DFT results

Compound  Symmetry  System  Functional  Result
Sn2AlMgBa  I-4m2  -  r2SCAN meta-GGA  near-Fermi-level density of states (DOS, window half-width ≈ 0.2 eV) 0.387 states/eV per atom
CuCa2O4  I4/mmm  -  optB86b-vdW  near-Fermi-level density of states (DOS, window half-width ≈ 0.2 eV) 0.454 states/eV per atom
MgYZr2C  P4/mmm  -  DFT-LDA  near-Fermi-level density of states (DOS, window half-width ≈ 0.2 eV) 0.768 states/eV per atom
Ca2PdAu  Fm-3m  -  HSE06 hybrid DFT  near-Fermi-level density of states (DOS, window half-width ≈ 0.2 eV) 0.305 states/eV per atom; Fermi velocity averaged over the Fermi surface 9.599 10⁵ m/s
IrMoNbZr  F-43m  -  optB88-vdW  near-Fermi-level density of states (DOS, window half-width ≈ 0.2 eV) 0.470 states/eV per atom; Fermi velocity averaged over the Fermi surface 3.487 10⁵ m/s
In2Cu4La  I4/mmm  on the lattice of LaPd4In2  AM05  near-Fermi-level density of states (DOS, window half-width ≈ 0.2 eV) 0.388 states/eV per atom
Ru3Ti2Zr  P4/mmm  -  r2SCAN meta-GGA  near-Fermi-level density of states (DOS, window half-width ≈ 0.2 eV) 0.245 states/eV per atom; unscreened plasma energy averaged over polarisation directions 4.504 eV; in-plane Drude plasma frequency 4.564 eV; ħω_p,c 4.380 eV; directionally averaged resistivity–mean free path product 17.42 10⁻¹⁶ Ω m²; in-plane ρ_0 × λ (⊥ c) 17.22 10⁻¹⁶ Ω m²
Hg3SnS2Te2  P3m1  at 6 GPa  r2SCAN meta-GGA  near-Fermi-level density of states (DOS, window half-width ≈ 0.2 eV) 0.137 states/eV per atom
Bi3Sb2Se  P-3m1  on the lattice of Bi3Sb2Te  BEEF-vdW  near-Fermi-level density of states (DOS, window half-width ≈ 0.2 eV) 0.721 states/eV per atom
CaBa  Cmmm  on the lattice of BaSr  r2SCAN+D3(BJ)  near-Fermi-level density of states (DOS, window half-width ≈ 0.2 eV) 1.370 states/eV per atom; Fermi velocity averaged over the Fermi surface 2.622 10⁵ m/s; unscreened plasma energy averaged over polarisation directions 2.314 eV; directionally averaged resistivity–mean free path product 30.57 10⁻¹⁶ Ω m²
Ta2Ge  I4/mmm  -  HSE06 hybrid DFT  near-Fermi-level density of states (DOS, window half-width ≈ 0.2 eV) 0.297 states/eV per atom; Fermi velocity averaged over the Fermi surface 7.543 10⁵ m/s
PdRuZr4  P4/mmm  -  TM  near-Fermi-level density of states (DOS, window half-width ≈ 0.2 eV) 0.819 states/eV per atom